| Crystal | Space group | Method | Result |
|---|---|---|---|
| Sr3Pt2Ga4 | C2/m | r2SCAN | width of hyperbolic range 0.00 eV; mean interband ε2 from 800 to 2500 nm 28 |
| trigonal ordered Mg0.5Hg0.5Se | P3m1 | r2SCAN+rVV10 | distance to the next valence band 0.00 eV |
| rhombohedral yttrium silver telluride YAg3Te3 | R-3 | r2SCAN+rVV10 | bulk modulus 43 GPa |
| Cs2CoS2 | Ibam | HSE06 | calculated band gap 3.44 eV |
| monoclinic ordered BeI0.5Cl1.5 | Cm | r2SCAN+rVV10 | volume 25.9 Å³ per atom |
| tetragonal gadolinium copper silicide GdCu2Si2 | I4/mmm | r2SCAN | interband ε2 (3 eV) 14; interband ε2 (5 eV) 9.9 |
| tetragonal intermetallic La2Zn4Al3Sn | P-4m2 | r2SCAN | resistivity times mean free path along worst axis 45.8 ×10⁻¹⁶ Ω m² |
| monoclinic C7H5ClN2O | P21/c | HSE06 | calculated least direct gap 4.48 eV; calculated band gap with spin-orbit coupling 4.17 eV |